First-principles data

[WC] ZrTiS4 [P2_12_12, #18]: cell volume per atom = 20 Å³/atom
[rev-vdW-DF2] WMoSe3Te [P3m1], P substituting for Te, 1 in 4 (remark: doubtful: the moment doesn't fit the electron count, so bands are partly filled on this k-mesh): total spin magnetic moment of the cell = 0.628 Bohr magnetons, highest spin magnetic moment among all atomic sites = 0.095 Bohr magnetons
[r²SCAN] zinc-blende niobium nitride (110), 16.8 Å slab: calculated band-gap energy = 0.0 eV [measured: bulk NbN (phase not stated): band gap = 0 eV (a metal, no gap)]
[DFT-LDA] CaMg2Bi2 (11-20) [P-3m1, #164], 9.6 Å slab (remark: doubtful: it includes the strain energy of another functional's geometry): surface energy γ = 0.6 J/m²
[r²SCAN] GaAl2Sb3 [P3m1, #156], neutral Sb-on-Al antisite (Sb_Al) (site 4 of 4), 36-atom cell, μi = μi(pure element) (remark: doubtful): energy of formation = 2.0 eV
[r²SCAN+SOC] Sn2Si3C2Ge3 [Cm], In substituting for Sn (3-fold site), 1 in 6 (remark: doubtful: it includes the strain energy of another functional's geometry): ΔE_sub = -0.5 eV
[HSE06@PBE] Lu2Si3N4O3 (100) [P-42_1m, #113], 11.4 Å slab: calculated smallest valence-to-conduction band gap at the same k-point = 2.700 eV
[GGA-PBE] ScB2N3 (100) [C2/m, #12], 15.9 Å slab (remark: doubtful): vacuum work function = 4.3 eV
[GGA-PBEsol] MnFeNi [P3m1, #156]: bulk elastic modulus = 280 GPa
[GGA-PBE] TaSTe (001) [F-43m, #216], 16.0 Å slab: mean nearest-neighbor separation = 2.567 Å, slab thickness between the outermost nuclei = 14.78 Å, shortest interatomic distance = 2.366 Å
[PBE+D3(BJ)] VSnSe4 [P2/m, #10]: enthalpy of formation = -0.5 eV/atom
[GFN1-xTB (tight binding)] W3ReS6Se2 [Cm], P substituting for Se (next to 2 Re and 1 W), 16.7% P (remark: doubtful: it relaxed to a cell whose proportions differ from the given one's by over 8%): N(E) within ~0.4 eV of EF = 0.159 states/eV per atom
[GGA-PBEsol] L12 Fe3Pt [Pm-3m], (111) surface, 4.2 Å film: vacuum work function = 4.9 eV
[PBE+D3(BJ)] HfVS4 [P2/m, #10]: magnetization M = 0.2 μB/atom
[r²SCAN] tetragonal strontium disilicide (110), 10.9 Å slab: N(E) within ~0.2 eV of EF = 0.376 states/eV per atom
[GGA-PBEsol] CsCl-type nickel monoaluminide (110), 10.2 Å slab: N(E) within ~0.2 eV of EF = 0.507 states/eV per atom
[PET-OMAD-S (machine-learned potential)] Mg5Cd [C2/m, #12] (remark: without LO-TO splitting): highest optical phonon frequency at Γ = 255 cm-1
[PBE+D3(BJ)] HfSSe [P2/m], I substituting for Se, 1 in 8: lattice constant a = 6.084 Å, b = 3.657 Å, c = 6.317 Å, average distance from the dopant site to its 3 nearest neighbors = 2.947 Å, relative change in mean atomic volume = 2.056 %
[DFT-LDA] Zr2N2ClBr [R3m]: reciprocal of the direction-averaged inverse hole effective mass = 0.968 m_e
[MACE-MPA-0 (machine-learned potential)] monoclinic zirconium dioxide (001), 10.4 Å slab: surface energy γ = 1.1 J/m² [measured: ZrO2 (monoclinic, P21/c): mean surface energy = 3.4 J/m² (surface enthalpy, anhydrous surface, averaged over facets, calorimetry on nanoparticles)]
[optB86b-vdW] HfZr2S6 [C2/m, #12], ultrathin sheet, 1 ML: calculated smallest valence-to-conduction band gap at the same k-point = 1.228 eV
[PW91] TiAu2 [I4/mmm, #139]: N(E) within ~0.2 eV of EF = 0.565 states/eV per atom, Fermi-surface average of vF = 2.274 10⁵ m/s, spin polarization around the Fermi energy = 40.43 %, highest spin magnetic moment among all atomic sites = 0.277 Bohr magnetons
[GGA-PBE] CoAgAs4 (11-20) [R-3m, #166], 4.2 Å slab: surface energy γ = 0.3 J/m²
[SevenNet-0 (machine-learned potential)] HfMoSi (001) [Pnma, #62], 8.2 Å slab: surface energy γ = 2.3 J/m²